formula, space group, functional, cell volume per atom [Å³/atom]
BeMoN2, P63mc, r2SCAN meta-GGA, 9